| Compound | Space group | Case | Theory | Remark | Result |
|---|---|---|---|---|---|
| RuCo2Ni2Si10 | R3m, #160 | [0001] axis strained uniaxially by +2.4% | DFT-PBEsol | - | electronic DOS in a window of about ±0.4 eV centered on the Fermi energy 0.269 states/eV per atom; E_strained − E_unstrained 5.339 meV/atom; uniaxial stress σ (positive in tension) 5.667 GPa |
| Ti2Co3Ge | P6_3/mmc, #194 | - | HISS | - | electronic DOS in a window of about ±0.4 eV centered on the Fermi energy 0.536 states/eV per atom |
| TaNbWMo | F-43m, #216 | - | HSE12s | - | electronic DOS in a window of about ±0.4 eV centered on the Fermi energy 0.666 states/eV per atom |
| Cr2CN | Pmmn, #59 | - | DFT-r2SCAN | - | electronic DOS in a window of about ±0.4 eV centered on the Fermi energy 0.512 states/eV per atom; configurational energy (P-6m2 ordering taken as zero) 8.511 meV/atom |
| Mn2Ru5RhGa4 | Cm, #8 | - | DFT-PBEsol | not the ground state | electronic DOS in a window of about ±0.4 eV centered on the Fermi energy 0.608 states/eV per atom; degree of spin polarisation around EF 23.29 %; highest spin magnetic moment among all atomic sites 2.766 μB |
| Sc4GeSe3 | P2/c | -3% biaxial strain in the (001) plane | DFT-r2SCAN | - | electronic DOS in a window of about ±0.4 eV centered on the Fermi energy 0.399 states/eV per atom; E_strained − E_unstrained 17.58 meV/atom; half-trace of the in-plane stress tensor (compression negative) -4.583 GPa |
| Ba3Ni2O6 | I4/mmm, #139 | - | DFT (LDA) | - | electronic DOS in a window of about ±0.4 eV centered on the Fermi energy 0.743 states/eV per atom; degree of spin polarisation around EF -5.50 %; highest spin magnetic moment among all atomic sites 0.465 μB |
| Ta3W2Mo | Cmmm, #65 | (100) in-plane biaxial strain of +1% | DFT (LDA) | - | electronic DOS in a window of about ±0.4 eV centered on the Fermi energy 0.747 states/eV per atom |